[PBEsol ΔSCF on r²SCAN+rVV10 geometries] surface-hydroxylated bixbyite-structured In2O3(111) bearing 3.4 bridge-bonded OH per nm², In atom (in C2H6InO; bonded to O and C, and to 2 O of the surface) of the adsorbed product of the step O-InMe2* + H2O2 → O-InMe(OMe)* + H2O (earlier: InMe3 binds at O-H and loses Me as CH4), coverage 0.56 per nm² (remark: its lab check passed, but had no case like this; the product may have lower forms): core-level In 3d5/2 binding-energy shift (relative to the substrate's own line) = 0.99 eV
[PBEsol ΔSCF on r²SCAN+rVV10 geometries] bare InP (110) substrate, surface In atom (bonded to 3 P, and to F of the adsorbate; 0.3 Å below the adsorbate-free surface's top heavy atom) beside reacted ClF3 (split into Cl (on In and P), 2 × F (on In) and F (on P)), coverage 0.68 per nm² (remark: its lab check passed, but had no case like this; other products may be lower): core-level In 3d5/2 binding-energy shift (relative to the substrate's own line) = 0.12 eV